First-principles data

- oxygen vacancy (V_O) close to the interface between amorphous ZrO2 and amorphous SiO2, 1.4 Å into the amorphous SiO2 from interface 2, at a site bonded to 2 Si + 1 Zr: DFT-HSE06 (remark: one site in one model; shallow levels aren't counted) lowest-formation-energy charge state with the Fermi level at the valence band edge of amorphous ZrO2 2 e, most stable charge state when EF lies at the CBM of a-ZrO2 0.00 e
- adsorbate-free Ru(0001), band of the skeletal bend at Ru bonded to C and 9 Ru (mixed with the skeletal bend at CH2 bonded to C and three Ru; antisymmetric Ru-C stretch of CH2 bonded to C and three Ru; one mode per cell) at the reacting site after the step ZnEt2 → ZnEt* + Et*, 1.0 nm² cell: rev-vdW-DF2 (remark: not checked against measurements; the product may have lower forms) infrared band strength per cell for out-of-plane polarisation 0.0 km/mol
- Zn(C2H5)(acac)(ads) → Zn(C2H5)(ads) + acac(ads) on Pt(111), acac: acetylacetonate: harmonic transition-state theory on rev-vdW-DF2 (remark: this method missed its lab check on barriers; a bond is so stretched that an adsorbate may be little more than its pieces; a pose with a barely broken bond is lower) log10 of the forward rate constant in s⁻¹ at 200 °C 7.7, log10 of the forward rate constant in s⁻¹ at 300 °C 9.0, log10 of the forward rate constant in s⁻¹ at 400 °C 9.8
- Pb-substituted InGaZnO4 (R3m, 25% of the Zn sublattice, 3.1×10²¹ cm⁻³), crystal with Ga and Zn in separate layers, periodic array of neutral dopants, at the undoped r2SCAN lattice, site symmetry m, no spin-orbit coupling: TASK on r2SCAN geometries (remark: not checked against measurements; the host is distorted throughout the cell; the conduction band edge is ill-defined) ΔEC on doping, lowest sublevel of the split edge -2.008 eV, unfolded spectral weight of the lowest component of the split conduction band minimum 40 %, doping-induced shift of the second-lowest level of the split conduction band edge 0.810 eV, spectral weight of the second-lowest level formed by splitting of the conduction band edge Ec 57 %
- H-covered Ge(111) with one adatom bound to each topmost Ge, etch step (*Ge)GeF3 + H2O(g) → *GeH + GeF3(OH)(g) (H2O breaking the last Ge-Ge back bond), 1.25 nm² cell: r2SCAN+rVV10 (remark: its k-points omit Γ, so the gap may be too wide) bottom of the slab's unoccupied states relative to vacuum at the end of the step, with any evolved gas removed -3.20 eV
- wurtzite AlN [P6_3mc, #186], nitrogen vacancy neighboring aluminum-site gallium, net spin 1 μB at charge 0 and 0 μB at charge -1, in a metastable form at charge 0: DD-r2SCAN configuration-coordinate difference ΔQ between the q = 0 and q = -1 equilibrium geometries 1.56 amu^½ Å, peak atomic displacement for the 0/-1 charge-state pair 0.12 Å
- regular Si-Si bond with added OH near the interface of Si4O5N2 on Si(001), 1.0 Å into the Si from interface 1: HISS (remark: one site in one model; a lower structure may be missing; the defect moves or rebonds away from this site; not checked against measurements) binding energy (positive if bound) relative to a free OH radical, Fermi level at the CBM of Si 3.73 eV
- InGaZnO4 in the amorphous state, reaction Ga-O + NH3 → Ga-NH2 + H-O of one molecule with one Ga-O bond, at one 2 Å bond picked for a low transition state, with the attacked Ga bonded to 5 O, and the leaving O to 2 Ga and 2 In at angles of 93°, 100° and 121° to the bond: rev-vdW-DF2 on r2SCAN+rVV10 geometries (remark: barely checked against measurements; a learned potential made the glass; other bonds change too; probably about 0.2 eV too low, to judge by coupled cluster on molecules; the search is unsure in glasses with a metal; includes the molecule's move from another atom, where it may react more easily; the attacked bond doesn't fully break) ETS − E(lowest state of the molecule beside the bond) 1.11 eV
- gas-phase formation of WO(NH2)4 and HCl from WO(NH2)3Cl and NH3 by protonolysis: PW6B95-D3(BJ)//ωB97X-D3(BJ) (remark: the same calculation in ωB97M-V missed its lab check on transition metals' reaction enthalpies) 298 K reaction enthalpy 100.4 kJ/mol
- clean m-ZrO2(-111), F atom (bonded to C; one of 3 alike) of intact adsorbed CF4, coverage 0.75 per nm²: HSE06 ΔSCF on r2SCAN+rVV10 geometries (remark: its lab check passed, but had no case like this) EB(F 1s) (adsorbate-free surface E_vac = 0, calibrated to one experimental line) 695.17 eV
- diffusion of aluminum along the Σ3 (112)[1-10] symmetrical tilt grain boundary in face-centered cubic iridium: DFT-r2SCAN (remark: this method missed its lab check) Q = E_f + Em along [1-10] (E_f = 0 if no defect must form) 2.99 eV, Q = E_f + Em along [11-1] (E_f = 0 if no defect must form) 3.25 eV
- H:Si(100)-2×1 with both atoms of every dimer singly terminated, reaction Si-H* + Al2Me6 → Si-Al2Me5* + CH4 (ligand exchange on a hydrogen-ended surface), 1.18 nm² cell: HSE06-D3(BJ)//r2SCAN+rVV10 (remark: not checked against measurements) activation energy from the adsorbed state 1.58 eV, transition state energy ETS referenced to the non-interacting reactants 0.93 eV, back-reaction barrier from the surface-bound products 2.21 eV, overall activation energy (maximum energy increase from any state to any later state, including desorption) 1.58 eV
- 4H-SiC, silicon-site sulfur, 4H polytype, charge -1, spin 1/2, on the quasi-cubic site of Si, about Cs symmetry, nucleus: Si with 4 C at 1.88 to 1.89 Å, 3.47 Å from the atom with the most spin, mean of 2 alike: DD-PBE0 on HSE06 geometries local spin population from Voronoi analysis 0.003 electrons
- Mo(110) with one threefold-site O atom per two top-layer Mo atoms (2×1 periodicity), C atom (in CH3; bonded to 3 H, and to 3 Mo of the surface) of the adsorbed product of the step InMe3 → InMe2* + Me*, coverage 0.89 per nm²: r2SCAN on r2SCAN+rVV10 geometries (remark: the product may have lower forms) ground-state q_Bader(C) -0.55 e, QTAIM charge of C in the presence of the core hole, including the hole's charge -1.26 e, gain in QTAIM electron population of the adsorbate due to the core hole (exaggerates the charge transfer) 0.56
- p(2×2) buckled-dimer model of the bare Si0.5Ge0.5(100) surface, one impact of a neutral 50 eV Ar atom, incident along the normal, aimed at a point 0.1 Å from the highest Si atom, on a line that passes 0.10 Å from Si 0.9 Å below the top and 1.97 Å from Ge 3.1 Å below the top, slab at 0 K, depths below the host's highest atom, negative above it: r2SCAN molecular dynamics (remark: one trajectory, not a mean) increase in potential energy at t = 330.9 fs 22.79 eV, increase in potential energy at t = 582.9 fs 21.01 eV
- hydroxylated hexagonal (wurtzite) ZnO(10-10) with terminal OH at 3.0, bridging OH at 3.0 and H2O at 3.0 per nm², C atom (in C6H18HfN3; bonded to 3 H and N; one of 6 alike) of the adsorbed product of the step O-H* + Hf(NMe2)4 → O-Hf(NMe2)3* + HNMe2, coverage 0.75 per nm²: PBEsol ΔSCF on r2SCAN+rVV10 geometries (remark: its lab check passed, but had no case like this; the product may have lower forms) EB(C 1s) (adsorbate-free surface E_vac = 0, calibrated to one experimental line) 289.85 eV
- gas-phase dissociative ionization e⁻ + PH2(hmds) → PH(hmds)⁺ + H + 2 e⁻, hmds: bis(trimethylsilyl)amido: r2SCAN-D4//ωB97X-D3(BJ) (remark: not checked against measurements) reaction threshold energy from thermochemistry at 0 K 9.55 eV
- one Cl atom on free-standing monolayer h-BN with a single B vacancy whose 3 rim atoms are replaced by O, at the transition state for passing through: r2SCAN+rVV10 (remark: bonds of the sheet break open) computed band gap at Γ for a periodic sheet of 71 atoms 1.66 eV
- Ni2Si [Pnma, #62], lithium diffusion by exchange with a vacancy, on Ni's site, paired with a vacancy of Ni, axes b < a < c: DFT-r2SCAN (remark: not checked against measurements) impurity–vacancy binding energy (positive if attractive) 0.13 eV
- gas-phase abstraction Ni(Me-amd)2 + OH → Ni(CH3NC(CH3)NCH2)(Me-amd) + H2O, Me-amd: N,N'-dimethylacetamidinate: collision theory for hard spheres 5 Å across (remark: not checked against measurements; no saddle was found, and the real rate may be far lower) log10 of the upper-bound bimolecular rate constant in cm³/(molecule·s) at 100 °C (high-pressure limit) -9.3, log10 of the upper-bound bimolecular rate constant in cm³/(molecule·s) at 200 °C (high-pressure limit) -9.2, log10 of the upper-bound bimolecular rate constant in cm³/(molecule·s) at 300 °C (high-pressure limit) -9.2, log10 of the upper-bound bimolecular rate constant in cm³/(molecule·s) at 400 °C (high-pressure limit) -9.1
- CoSi2 [Fm-3m], dissolved Nb, rich limits set by the pure elements or spontaneous vacancies, ignoring other compounds: optB86b-vdW on r2SCAN geometries (remark: not checked against measurements) equilibrium activation energy for diffusion by the interstitial mechanism, relative to its most stable site (Co-rich limit) 3.01 eV, equilibrium activation energy for diffusion by the interstitial mechanism, relative to its most stable site (Si-rich limit) 2.58 eV
- substitutional Pd on the W site in amorphous WSi2, mean over sites: RPBE on r2SCAN geometries (remark: not checked against measurements; a learned potential made the glass; sites were chosen for an easy hop of the host's atom) vacancy binding energy, Eb, with a neighbouring W vacancy (positive if attractive) 0.34 eV, migration barrier into a neighboring W vacancy 1.04 eV, Ea(vacancy hop) − Ea(W self-hop), from barrier difference minus vacancy binding -1.53 eV
- amorphous oxide with a metal composition of In:Ga:Zn = 2:1:3, O atom (neighbours In at 2.07 Å (which has 5 O), In at 2.16 Å (5 O), In at 2.21 Å (6 O), Zn at 2.37 Å (6 O)), defect-free, quenched sample 2, 1 eV broadening, energy scale calibrated to ZnO's measured peak: r2SCAN with a full core hole (remark: not checked against measurements; a learned potential made the glass) X-ray absorption cross-section σ at O K-edge peak 1 of 4 0.79 Mb, peak absorption cross section at the oxygen K edge (2nd peak out of 4) 0.98 Mb, oxygen K-edge X-ray absorption cross section at peak 3 of 4 0.62 Mb, O K-edge absorption cross section at the 4th of 4 peaks 0.36 Mb
- Hf [P6_3/mmc, #194], cadmium diffusion by exchange with a vacancy, on Hf's site, paired with a vacancy of Hf: PBEsol on r2SCAN geometries (remark: the same calculation in r2SCAN missed its lab check on differences between solutes) activation energy of diffusion with equilibrium vacancies 3.24 eV, extrinsic diffusion activation energy (fixed vacancy concentration) 0.89 eV
- layered hexagonal (held flat) AlN with Hf on 6.25% of the cation sites and compensating vacancies on 2.08% of the cation sites, clamped to the wurtzite phase's (0001) plane at 0% biaxial strain, one quasi-random Al44Hf3N48 cell: DFT-r2SCAN (remark: not checked against measurements) cell length a 3.142 Å, c-axis lattice parameter 4.504 Å
- amorphous In-Ga-Zn oxide (In:Ga:Zn = 2:3:1), Zn atom (bonded to 3 O and 1 H; to 4 O without the defect; 1.77 Å from the defect) at interstitial H (charge -1; as H on metal; nearest metals Ga at 1.7 Å, Zn at 1.8 Å, Ga at 2.7 Å, Ga at 3.1 Å and In at 3.2 Å): DFT-r2SCAN (remark: not checked against measurements; a learned potential made the glass; usually not the lowest form at this charge; without the cell's charged background, about 0.2 eV higher per unit of positive charge; with the core hole its sign may differ) initial-state Zn 1s core-level shift (CLS) from the mean Zn binding energy in the defect-free film -0.13 eV, initial-state zinc 1s core-electron binding energy minus that of the same atom without the defect -0.03 eV
- indium zinc oxide (amorphous, 5 In per 1 Zn), O atom (bonded to 3 In and 1 Zn; 3.48 Å from the defect) at interstitial H (charge +1; as a hydroxyl; nearest metals Zn at 2.5 Å, In at 2.6 Å, In at 2.6 Å, In at 3.0 Å and Zn at 3.2 Å): LAK on r2SCAN geometries (remark: such values missed their lab check; a learned potential made the glass) C_Q(¹⁷O) 1.72 MHz
- bare monoclinic WO3(001), reaction N2H4 → NHNH2* + H* (dissociative adsorption), 1.08 nm² cell: rev-vdW-DF2//r2SCAN+rVV10 (remark: not checked against measurements; a structure isn't fully relaxed; charge probably enters the slab's conduction band, so it's sensitive to the k-mesh and method; its electronic state is in doubt) product energy referenced to the separated reactants, at the energetically preferred site found -0.78 eV
- splitting of adsorbed CH3I into adsorbed CH3 and one iodine adatom on the silicon-terminated (210) face of HfSi (axis lengths b < c < a): r2SCAN+rVV10//rev-vdW-DF2 (remark: not checked against measurements) ΔE_rxn (species adsorbed separately) -1.08 eV
- bare, distorted (100) surface of cubic TaN, N atom (bonded to 2 H and N, and to Ta of the surface; one of 2 alike) of intact adsorbed N2H4, coverage 0.65 per nm²: r2SCAN ΔSCF on r2SCAN+rVV10 geometries (remark: its lab check passed, but had no case like this; the thin slab distorts; the surface is metastable, as it has a lower form; the slab is probably too thin, so it may be 0.4 eV off) N 1s binding energy (referenced to the Fermi level, calibrated to one measured line) 401.87 eV, N 1s binding energy shift relative to the substrate peak 3.45 eV, initial-state component of the N 1s binding energy shift with respect to the substrate line 2.25 eV, N 1s final-state shift vs. the substrate line 1.20 eV
- β-Si3N4 [P6_3/m, #176], nitrogen-site selenium, charge +2, spin 1/2, on the N site with 3 Si at a mean 1.73 Å, about C3h symmetry, nucleus: Se with 3 Si at 2.25 Å, part of the defect and with the most spin: r2SCAN on HSE06 geometries (remark: the isotropic part lacks core polarization; in a test radical the isotropic part was over 25% off the all-electron value) A_iso(⁷⁷Se) 174 MHz, ⁷⁷Se anisotropic HFCC A_dip (A∥ = A_iso + 2A_dip) 310 MHz
- an N vacancy with added 2 H near the interface of Al2O3 on GaN(0001), 0.9 Å into the GaN from interface 2, the N face, (000-1), of GaN against Al2O3: DFT-HSE06 (remark: one site in one model; the passivant doesn't stay bonded at the defect; the defect moves or rebonds away from this site) integrated spin density in charge state +4 1 Bohr magnetons, maximum on-site spin moment from Hirshfeld partitioning, on Al, charge state +4 0.40 Bohr magnetons